Computed values

According to DFT-r2SCAN, YbSrH₂Cl₂ [#99] has a mean Bader charge on strontium atoms of 1.54 e, a mean Bader charge on ytterbium atoms of 1.55 e, a mean Bader charge on hydrogen atoms of -0.72 e and a mean Bader charge on chlorine atoms of -0.83 e.
According to DFT-r2SCAN, Ga₂Zr₂Mg [#127] has a mean Bader charge on magnesium atoms of 1.45 e, a mean Bader charge on zirconium atoms of 1.15 e and a mean Bader charge on gallium atoms of -1.87 e.
At the DFT-r2SCAN level, Ti₄C₃Sb [#194] shows a mean Bader charge on titanium atoms of 1.65 e, a mean Bader charge on carbon atoms of -1.91 e and a mean Bader charge on antimony atoms of -0.88 e.
According to DFT-r2SCAN, AlHfB₄ [#71] has a mean Bader charge on hafnium atoms of 1.66 e, a mean Bader charge on aluminum atoms of 2.13 e and a mean Bader charge on boron atoms of -0.95 e.
At the DFT-r2SCAN level, Ce2ZrSe5 [Pnma] shows a mean Bader charge on cerium atoms of 1.81 e, a mean Bader charge on zirconium atoms of 2.03 e and a mean Bader charge on selenium atoms of -1.13 e.
At the DFT-r2SCAN level, IrRuV₆ [#38] shows a mean Bader charge on vanadium atoms of 0.60 e, a mean Bader charge on ruthenium atoms of -1.50 e and a mean Bader charge on iridium atoms of -2.11 e.
At the r²SCAN+rVV10 level, Rb3SiPo3 [C2/m] shows a mean Bader charge on rubidium atoms of 0.77 e, a mean Bader charge on silicon atoms of 0.40 e and a mean Bader charge on polonium atoms of -0.90 e.
At the r²SCAN+rVV10 level, ReS₂O₉Cl [#2] shows a mean Bader charge on rhenium atoms of 2.89 e, a mean Bader charge on sulfur atoms of 3.97 e, a mean Bader charge on chlorine atoms of -0.30 e and a mean Bader charge on oxygen atoms of -1.17 e.
According to DFT-r2SCAN, PuLiAs₂ [#6] has a mean Bader charge on lithium atoms of 0.85 e, a mean Bader charge on plutonium atoms of 1.51 e and a mean Bader charge on arsenic atoms of -1.18 e.
According to r²SCAN+rVV10, Nb₃SBr₇ [#156] has a mean Bader charge on niobium atoms of 1.54 e, a mean Bader charge on sulfur atoms of -0.87 e and a mean Bader charge on bromine atoms of -0.54 e.
According to DFT-r2SCAN, ordered LaGa₂.₅Al₀.₅ [#38] has a mean Bader charge on lanthanum atoms of 1.38 e, a mean Bader charge on gallium atoms of -0.61 e and a mean Bader charge on aluminum atoms of 0.30 e.
According to r²SCAN+rVV10, SrCa3Ni [Pmn21] has a mean Bader charge on strontium atoms of 0.92 e, a mean Bader charge on calcium atoms of 0.72 e and a mean Bader charge on nickel atoms of -3.09 e.
At the DFT-r2SCAN level, LaAgSbF [P4/nmm] shows a mean Bader charge on lanthanum atoms of 1.87 e, a mean Bader charge on silver atoms of -0.08 e, a mean Bader charge on antimony atoms of -0.93 e and a mean Bader charge on fluorine atoms of -0.86 e.
According to r²SCAN+U+rVV10, V₂HgCl₄ [#12] has a mean Bader charge on mercury atoms of 0.02 e, a mean Bader charge on vanadium atoms of 1.43 e and a mean Bader charge on chlorine atoms of -0.72 e.
According to DFT-r2SCAN, MgLa₃ [#44] has a mean Bader charge on lanthanum atoms of 0.19 e and a mean Bader charge on magnesium atoms of -0.56 e.
According to r²SCAN+rVV10, AcSbOSe₂ [#129] has a mean Bader charge on actinium atoms of 2.17 e, a mean Bader charge on antimony atoms of 1.00 e, a mean Bader charge on oxygen atoms of -1.43 e and a mean Bader charge on selenium atoms of -0.87 e.
According to r²SCAN+rVV10, Ga2PoSe2 [I41md] has a mean Bader charge on gallium atoms of 0.87 e, a mean Bader charge on polonium atoms of -0.30 e and a mean Bader charge on selenium atoms of -0.72 e.
At the DFT-r2SCAN level, Fe7CoN2 [Fm-3m] shows a mean Bader charge on iron atoms of 0.46 e, a mean Bader charge on cobalt atoms of -0.13 e and a mean Bader charge on nitrogen atoms of -1.56 e.
At the DFT-r2SCAN level, NiY₈Se₃S₄ [#166] shows a mean Bader charge on yttrium atoms of 1.71 e, a mean Bader charge on nickel atoms of -2.35 e, a mean Bader charge on selenium atoms of -1.57 e and a mean Bader charge on sulfur atoms of -1.65 e.
According to r²SCAN+U+rVV10, WRb₂Br₅Cl [#42] has a mean Bader charge on rubidium atoms of 0.87 e, a mean Bader charge on tungsten atoms of 1.89 e, a mean Bader charge on bromine atoms of -0.60 e and a mean Bader charge on chlorine atoms of -0.64 e.
According to DFT-r2SCAN, K2TaF7 [P21/c] has a mean Bader charge on potassium atoms of 0.92 e, a mean Bader charge on tantalum atoms of 3.28 e and a mean Bader charge on fluorine atoms of -0.73 e.
At the DFT-r2SCAN level, Mo₄Nd₂TlLiO₁₆ [#15] shows a mean Bader charge on lithium atoms of 0.92 e, a mean Bader charge on thallium atoms of 0.89 e, a mean Bader charge on neodymium atoms of 2.32 e, a mean Bader charge on molybdenum atoms of 2.75 e and a mean Bader charge on oxygen atoms of -1.09 e.
At the DFT-r2SCAN level, Mo₃WNb [#12] shows a mean Bader charge on niobium atoms of 0.54 e, a mean Bader charge on tungsten atoms of -0.27 e and a mean Bader charge on molybdenum atoms of -0.09 e.
According to DFT-r2SCAN, Zn₄LiAs₃ [#166] has a mean Bader charge on lithium atoms of 0.90 e, a mean Bader charge on zinc atoms of 0.58 e and a mean Bader charge on arsenic atoms of -1.07 e.
According to DFT-r2SCAN, Sn₃CoAg₂Se₈ [#166] has a mean Bader charge on silver atoms of 0.34 e, a mean Bader charge on cobalt atoms of 0.68 e, a mean Bader charge on tin atoms of 1.33 e and a mean Bader charge on selenium atoms of -0.67 e.
At the DFT-r2SCAN level, PaGaHgO₅ [#15] shows a mean Bader charge on mercury atoms of 1.07 e, a mean Bader charge on gallium atoms of 1.96 e, a mean Bader charge on protactinium atoms of 3.04 e and a mean Bader charge on oxygen atoms of -1.21 e.
At the r²SCAN+rVV10 level, PbTl₂GeCl₆ [#12] shows a mean Bader charge on thallium atoms of 0.78 e, a mean Bader charge on lead atoms of 1.32 e, a mean Bader charge on germanium atoms of 1.21 e and a mean Bader charge on chlorine atoms of -0.68 e.
According to r²SCAN+rVV10, (N2H6)Cl2 [Pa-3] has a mean Bader charge on nitrogen atoms of -0.81 e, a mean Bader charge on hydrogen atoms of 0.52 e and a mean Bader charge on chlorine atoms of -0.74 e.
At the r²SCAN+rVV10 level, RbH2SI [Pmma] shows a mean Bader charge on rubidium atoms of 0.84 e, a mean Bader charge on hydrogen atoms of 0.04 e, a mean Bader charge on sulfur atoms of -0.17 e and a mean Bader charge on iodine atoms of -0.75 e.
According to r²SCAN+rVV10, K2Ag2NpTe4 [C2/m] has a mean Bader charge on potassium atoms of 0.80 e, a mean Bader charge on silver atoms of 0.08 e, a mean Bader charge on neptunium atoms of 1.70 e and a mean Bader charge on tellurium atoms of -0.86 e.
At the DFT-r2SCAN level, AgAuSe2 [C2/m] shows a mean Bader charge on silver atoms of 0.35 e, a mean Bader charge on gold atoms of 0.17 e and a mean Bader charge on selenium atoms of -0.26 e.
According to r²SCAN+rVV10, (C₄H₆O₆)(C₄H₄N₂) [#1] has a mean Bader charge on carbon atoms of 0.84 e, a mean Bader charge on hydrogen atoms of 0.33 e, a mean Bader charge on oxygen atoms of -1.23 e and a mean Bader charge on nitrogen atoms of -1.31 e.